Calculated properties

the gas-phase dissociative electron attachment e⁻ + TiEtCl3 → TiEtCl2 + Cl⁻; ωB97M-V//ωB97X-D3(BJ) (remark: not checked against measurements); thermochemical threshold energy at 0 K 0.49 eV